{"compound": "TiV6Mo5", "space_group": "Cmmm", "system": "(010) surface, 6.5 Å film", "method": "HSE06", "DOS within ~0.2 eV of E_F [states/eV per atom]": 0.920}
{"compound": "Mg₂In₅Bi(100) surface", "space_group": "Pbam", "system": "d_slab = 13.6 Å", "method": "HSE06", "DOS within ~0.2 eV of E_F [states/eV per atom]": 0.380}
{"compound": "Ag₂Cu₅(11-20) surface", "space_group": "R-3m", "system": "d_slab = 4.0 Å", "method": "PBEsol", "remark": "doubtful", "DOS within ~0.2 eV of E_F [states/eV per atom]": 0.272}
{"compound": "CoGa₂Al₆(10-10) surface", "space_group": "P-62m", "system": "d_slab = 11.8 Å", "method": "PBEsol", "DOS within ~0.2 eV of E_F [states/eV per atom]": 0.419}
{"compound": "Zr₂IrP", "space_group": "P2₁/m", "method": "LDA", "DOS within ~0.2 eV of E_F [states/eV per atom]": 0.728}
{"compound": "V₂WSi₂", "system": "(100)-oriented film, ~10 Å thick, indexed on the ordered crystal's axes, outermost V replaced by Nb", "method": "PBEsol", "DOS within ~0.2 eV of E_F [states/eV per atom]": 0.707}
{"compound": "Ni2Sn3", "system": "(0001) film, about 12 Å thick", "method": "PBEsol", "remark": "doubtful", "DOS within ~0.2 eV of E_F [states/eV per atom]": 0.492}
{"compound": "Ni2AgSi", "space_group": "P4/mmm", "method": "SCAN+rVV10", "DOS within ~0.2 eV of E_F [states/eV per atom]": 0.363, "mean magnitude of the group velocity on the Fermi surface [10⁵ m/s]": 5.837}
{"compound": "Cu₃In₂(0001) surface", "space_group": "P-3m1", "system": "d_slab = 10.8 Å", "method": "r²SCAN", "remark": "doubtful", "DOS within ~0.2 eV of E_F [states/eV per atom]": 0.432}
{"compound": "MgSc₂Pd₃(101) surface", "space_group": "P4/mmm", "system": "d_slab = 9.3 Å", "method": "HSE06", "DOS within ~0.2 eV of E_F [states/eV per atom]": 0.444}
{"compound": "TaMoS₂Se₂", "space_group": "P2/m", "system": "ultrathin sheet, 2 monolayers", "method": "HSE06+D3(BJ)", "DOS within ~0.2 eV of E_F [states/eV per atom]": 0.288}
{"compound": "CoPt₂Pd(110) surface", "space_group": "P4/mmm", "system": "d_slab = 3.8 Å", "method": "HSE06", "remark": "doubtful: the run may have ended in a false, metastable or unconverged electronic or spin state", "DOS within ~0.2 eV of E_F [states/eV per atom]": 0.465, "spin polarization near E_F [%]": -31.22, "largest atomic spin magnetic moment [Bohr magnetons]": 2.566}
{"compound": "NaPdTl₂F₆(100) surface", "space_group": "I4/mmm", "system": "d_slab = 11.9 Å", "method": "BEEF-vdW", "DOS within ~0.2 eV of E_F [states/eV per atom]": 0.506}
{"compound": "Sc₄RhNi₂(0001) surface", "space_group": "R-3m", "system": "d_slab = 21.6 Å", "method": "r²SCAN", "DOS within ~0.2 eV of E_F [states/eV per atom]": 0.508}
{"compound": "HfZrTi₂N₄(11-20) surface", "space_group": "R-3m", "system": "d_slab = 4.7 Å", "method": "BLYP", "DOS within ~0.2 eV of E_F [states/eV per atom]": 0.622}
{"compound": "Nb6WRh", "space_group": "I4/mmm", "system": "(100) surface, 9.1 Å film", "method": "rev-vdW-DF2", "DOS within ~0.2 eV of E_F [states/eV per atom]": 0.998}